Simulation summary

- KCuMnCl₅ (C2/c, no. 15): r2SCAN+U+rVV10 energy above hull 53 meV/atom, density 2.83 g/cm³